Calculations on Hf2TiMoN4 (space group P2/m) with r2SCAN yield an atomic volume of 10.7 Å3/atom.